DFT results

ordered In$_{0.5}$Al$_{0.5}$P (space group P-4m2, #115) (bands: hse06, direction: fastest, kelvin: 600, field: 100, length: 50, screening: 0.0141) was studied in ensemble Monte Carlo (on r2SCAN's valleys corrected by HSE06, with an input set by hand) (remark: with an input chosen by hand), where its maximum drift velocity of electrons at 600 K equals 0.73 10⁷ cm/s, its field at which electrons reach 90% of their maximum velocity at 600 K equals 63 kV/cm, its fall of the electrons' velocity between the field of its maximum and twice that field at 600 K equals 13 %, its drift velocity of electrons at 100 kV/cm and 600 K equals 0.73 10⁷ cm/s, its mean energy of electrons at 100 kV/cm and 600 K equals 0.228 eV and its mean velocity of electrons over their first 50 nm at 100 kV/cm and 600 K equals 0.84 10⁷ cm/s.